DFT results

When Au₂Cs₄SbP (#38) is calculated with PET-OMat-S (machine-learned potential), the Debye characteristic temperature from elastic data is 79.67 K.
We ran DFT (PBEsol) on MoWTaSi₆ (#42) and found that its Debye characteristic temperature from elastic data is 612.0 K.
When CaN₂ (#139) is calculated with DFT (PBEsol), the Debye characteristic temperature from elastic data is 544.1 K.
We ran vdW-DF-cx on CsBrCl2 (R-3m) and found that its Debye characteristic temperature from elastic data is 148.1 K.
When SnZnBr₆ (#148) is calculated with DFT-LDA, the Debye characteristic temperature from elastic data is 206.1 K.
When VLi₂KSe₄ (#121) is calculated with DFT (PBEsol), the Debye characteristic temperature from elastic data is 185.1 K.
When Bi₅SbAs₃Se₃ (#8) is calculated with MACE-MPA-0 (machine-learned potential) (remark: doubtful: it relaxed to a cell whose proportions differ from the given one's by over 8%), the Debye characteristic temperature from elastic data is 127.7 K.
When Cu₂CaGeS₄ (#23) is calculated with HSE06 hybrid DFT, the Debye characteristic temperature from elastic data is 267.6 K.
We ran DFT (PBEsol) on wurtz-stannite CdAg₂SiS₄ and found that its Debye characteristic temperature from elastic data is 236.8 K.
When ZnCdBe₂Te₄ (#156) is calculated with PBEsol+U, the Debye characteristic temperature from elastic data is 233.8 K.
When AuInSn (P63mc) is calculated with PET-OMAD-S (machine-learned potential), the Debye characteristic temperature from elastic data is 132.2 K.
When SrAg2Se2 (I4/mmm) is calculated with DFT (PBEsol), the Debye characteristic temperature from elastic data is 201.8 K.
When PdMoZr₂ (#123) is calculated with DFT (PBEsol), the Debye characteristic temperature from elastic data is 305.1 K.
When In₂CaTe₄ (#87) is calculated with DFT-LDA, the Debye characteristic temperature from elastic data is 147.3 K.
We ran PET-MAD-S 1.6 (machine-learned potential) on InBPAs (#25) and found that its Debye characteristic temperature from elastic data is 372.6 K.
When MgCuP (P4/nmm) is calculated with PET-OMAD-S (machine-learned potential), the Debye characteristic temperature from elastic data is 456.3 K.
When TlCs₂Cl₃ (#71) is calculated with HSE06 hybrid DFT, the Debye characteristic temperature from elastic data is 124.5 K.
When BaN₆ (#70) is calculated with DFT (PBEsol), the Debye characteristic temperature from elastic data is 254.4 K.
We ran DFT (PBEsol) on GeTl2Se2O8 (R-3m) and found that its Debye characteristic temperature from elastic data is 177.1 K.
We ran PET-OMat-S (machine-learned potential) on AlIn₂P₂N (#8) and found that its Debye characteristic temperature from elastic data is 366.1 K.
When MgSrTe₂ (#166) is calculated with DFT (PBEsol), the Debye characteristic temperature from elastic data is 227.6 K.
When Ba4Mg2Sb3As (Cm) is calculated with DFT (PBEsol), the Debye characteristic temperature from elastic data is 199.5 K and the mh* (harmonic average over directions) is 0.335 mₑ.
We ran r2SCAN meta-GGA on ScZrIn (I4mm) and found that its Debye characteristic temperature from elastic data is 300.9 K.
We ran DFT (PBEsol) on GaCsBr₃ (#2) and found that its Debye characteristic temperature from elastic data is 85.63 K.